Computed values

DFT (LDA) run on PtPd2NiSi4 (#6), +1% biaxial strain parallel to (001) finished: lattice parameter a = 5.477 Å, b-axis lattice constant = 3.497 Å, c = 5.775 Å, density ρ = 8.692 g/cm³, mean distance to the closest neighbouring atom = 2.356 Å, shortest Pd–X distance (X in the first shell) = 2.396 Å
DFT-PBE run on chalcopyrite-type LiPN2 finished: lattice parameter a = 4.560 Å, c = 7.322 Å, density ρ = 2.876 g/cm³, mean distance to the closest neighbouring atom = 1.765 Å, shortest P–X distance (X in the first shell) = 1.653 Å, longest P bond length in the first coordination shell = 1.653 Å; vs experimental value: a = 4.575, c = 7.118 Å
DFT-PBEsol run on anatase hafnium(IV) oxide, -1% biaxial strain parallel to (001) finished: lattice parameter a = 3.933 Å, c = 10.60 Å, density ρ = 8.526 g/cm³, mean distance to the closest neighbouring atom = 2.035 Å, shortest Hf–X distance (X in the first shell) = 2.035 Å, longest Hf bond length in the first coordination shell = 2.126 Å; vs experimental value: unstrained HfO2 (phase not stated): density = 10 g/cm³
DFT-PBE run on InAuO (#67), -2.25% biaxial strain parallel to (001) finished: lattice parameter a = 6.259 Å, b-axis lattice constant = 8.280 Å, c = 4.963 Å, density ρ = 8.465 g/cm³, mean distance to the closest neighbouring atom = 2.150 Å, out-of-plane strain ε_⊥ for the (001) orientation = 3.960 %
DFT-PBE run on Fe3PtNi3 (#160), +2.4% biaxial strain parallel to (0001) finished: lattice parameter a = 2.667 Å, c = 42.91 Å, density ρ = 10.15 g/cm³, mean distance to the closest neighbouring atom = 2.501 Å, shortest Ni–X distance (X in the first shell) = 2.463 Å, longest Ni bond length in the first coordination shell = 2.709 Å
DFT-r2SCAN run on GeSb2Se4 (#119), pressure: 0.5 GPa finished: lattice parameter a = 5.679 Å, c = 11.22 Å, density ρ = 5.802 g/cm³, mean distance to the closest neighbouring atom = 2.810 Å, shortest Se–X distance (X in the first shell) = 2.774 Å, longest Se bond length in the first coordination shell = 2.840 Å
DFT (LDA) run on Ti4ZnSnN2 (#187), +1% biaxial strain parallel to (0001) finished: lattice parameter a = 3.049 Å, c = 13.11 Å, density ρ = 6.351 g/cm³, mean distance to the closest neighbouring atom = 2.251 Å, shortest N–X distance (X in the first shell) = 2.055 Å, longest N bond length in the first coordination shell = 2.079 Å
PBE+U run on EuSmPt2Ge2 (Pmmn) finished: lattice parameter a = 4.439 Å, b-axis lattice constant = 15.05 Å, c = 7.668 Å
DFT-r2SCAN run on zinc-blende indium monoantimonide (#216), uniaxially strained by -0.5% along [111] finished: lattice parameter a = 6.550 Å, density ρ = 5.591 g/cm³, mean distance to the closest neighbouring atom = 2.833 Å, shortest In–X distance (X in the first shell) = 2.833 Å, longest In bond length in the first coordination shell = 2.838 Å, mean transverse strain ε_trans = 0.133 %; vs experimental value: unstrained InSb (F-43m): a = 6.48 Å (300 K), density = 5.77 g/cm³ (300 K)
PBE+D3(BJ) run on InTaS2Se2 (#6), -0.5% biaxial strain parallel to (100) finished: lattice parameter a = 5.833 Å, b-axis lattice constant = 3.598 Å, c = 6.650 Å, density ρ = 6.166 g/cm³, mean distance to the closest neighbouring atom = 2.522 Å, shortest Ta–X distance (X in the first shell) = 2.405 Å
DFT-PBE run on tungstia (WO3) (#61), uniaxially strained by +1% along [001] finished: lattice parameter a = 7.551 Å, b-axis lattice constant = 7.801 Å, c = 7.794 Å, density ρ = 6.708 g/cm³, mean distance to the closest neighbouring atom = 1.817 Å, shortest O–X distance (X in the first shell) = 1.795 Å; vs experimental value: unstrained WO3 (P21/c): density = 7.16 g/cm³ (crystalline, approximate)
DFT-PBEsol run on Co6PtNi (#187), uniaxially strained by +1.6% along [0001] finished: lattice parameter a = 5.013 Å, c = 4.096 Å, density ρ = 11.31 g/cm³, mean distance to the closest neighbouring atom = 2.458 Å, shortest Pt–X distance (X in the first shell) = 2.506 Å, longest Pt bond length in the first coordination shell = 2.545 Å
rev-vdW-DF2 run on Hf2MoS3Te3 (#8) finished: lattice parameter a = 18.68 Å, b-axis lattice constant = 3.582 Å, c = 6.385 Å, density ρ = 7.243 g/cm³, mean distance to the closest neighbouring atom = 2.591 Å, β (conventional cell) = 90.35 deg
DFT-PBEsol run on ordered Sr0.5Ca0.5CuO2 (#123) finished: lattice parameter a = 3.854 Å, c = 6.566 Å, density ρ = 5.427 g/cm³, mean distance to the closest neighbouring atom = 2.079 Å, shortest Ca–X distance (X in the first shell) = 2.475 Å, longest Ca bond length in the first coordination shell = 2.475 Å
DFT-r2SCAN run on NbWGeSi3 (#8), pressure: 2 GPa finished: lattice parameter a = 8.661 Å, b-axis lattice constant = 3.259 Å, c = 6.531 Å, density ρ = 8.421 g/cm³, mean distance to the closest neighbouring atom = 2.632 Å, shortest Nb–X distance (X in the first shell) = 2.666 Å
PBE+U run on LiMgCrF6 (P321) finished: lattice parameter a = 8.655 Å, c = 4.628 Å